At the r2SCAN+rVV10 level, the reaction O-H* + HfCl4 → O-HfCl3* + HCl at a full inhibitor layer of butanethiol (bound by BuSH + OH* → C4H9S* + H2O; 3.8 per nm²) on hydroxylated monoclinic HfO2(-111), with 2.3 terminal OH and 2.3 bridging OH per nm² (1.31 nm² cell) (remark: not checked against measurements; from a constrained structure, not a true saddle; the true top may be higher) shows a ΔETS (vs. separated reactants) of 0.54 eV, a ΔE‡ (from the adsorbed state) of 1.61 eV and a ΔETS = ETS(with inhibitor) − ETS(without inhibitor), best site on each surface of 3.02 eV.